According to rev-vdW-DF2, c-C(CHCH)CH(O)CHCHCHCH/Ru(10-11) has a shortest bond from adsorbate C to surface Ru of 2.04 Å, a shortest bond from adsorbate O to surface Ru of 2.09 Å, a longest C-C bond length within the adsorbate of 1.53 Å and a C-O bond length within the adsorbate of 1.45 Å.